| crystal | space group | case | functional | remark | result |
|---|---|---|---|---|---|
| 1T-PtS2 | - | Fe-on-Pt substitution, doped with 5.56% iron | LDA | doubtful: the moment doesn't fit the electron count, so bands are partly filled on this k-mesh | net spin moment of the cell 1.455 μB; largest spin moment on one atom 1.163 μB |
| chalcopyrite GaAgSe2 | - | Fe-on-Ga substitution, doped with 25% iron | PBEsol | doubtful: the moment doesn't fit the electron count, so bands are partly filled on this k-mesh | net spin moment of the cell 4.624 μB; largest spin moment on one atom 3.302 μB |
| CsCl2 | I4/mmm | neutral interstitial H, 30-atom simulation cell | PBEsol | - | net spin moment of the cell 1 μB; largest spin moment on one atom 0.869 μB |
| Fe3Co5 | R-3m | Ga substituting for Co (next to 8 Co), 1 in 20 | BEEF-vdW | doubtful | net spin moment of the cell 65.02 μB |
| inverse spinel CuGa2O4 | Imma | Al substituting for Ga (4-fold site), 1 in 8 | LDA+U | - | net spin moment of the cell 4 μB; largest spin moment on one atom 0.658 μB |
| Ba2Sr7 | P-31m | neutral H interstitial, 27-atom cell | r²SCAN | doubtful: the moment doesn't fit the electron count, so bands are partly filled on this k-mesh | net spin moment of the cell 2 μB; largest spin moment on one atom 0.030 μB |
| CuLi2AsS4 | I-42m | Sb-on-S substitution, 1/20 substitution | vdW-DF2 | - | net spin moment of the cell 0.997 μB; largest spin moment on one atom 0.273 μB |
| Heusler InPd2Er | - | neutral In antisite on the Pd site, 32-atom simulation cell | PBEsol | doubtful | net spin moment of the cell 21.11 μB |
| HgPtCs2Br6 | I4/mmm | neutral Br vacancy defect (next to 1 Pt), 30-atom simulation cell | TASK | - | net spin moment of the cell 1.002 μB; largest spin moment on one atom 0.436 μB |
| ordered Mg0.125Zn0.875O | Cm | neutral Zn vacancy defect (site 6 of 7), 32-atom simulation cell | r²SCAN+rVV10 | - | net spin moment of the cell 1.939 μB; largest spin moment on one atom 0.406 μB |
| 2H-SiC | - | Pd-on-Si substitution, 1/24 substitution | r²SCAN | - | net spin moment of the cell 2 μB; largest spin moment on one atom 0.445 μB |
| layered NbLiO2 | - | Cd-on-Nb substitution, 1/8 substitution | r²SCAN+rVV10 | doubtful | net spin moment of the cell 0.214 μB; largest spin moment on one atom 0.030 μB |